Q: What does r2SCAN give for the neutral potassium self-interstitial in Rb$_2$KTeH (space group P4/mmm) (40-atom cell)?
A: The theoretical widest gap near the Fermi level is 2.905 eV and the theoretical gap between filled and empty levels is 0.000 eV.

Q: What does r2SCAN give for a neutral Au vacancy in PdAu2Ag5 (space group Pbam) (32-atom cell)?
A: The mean outward shift of the defect site's first shell of neighbours is -0.035 Å and the largest shift of a host atom is 0.142 Å.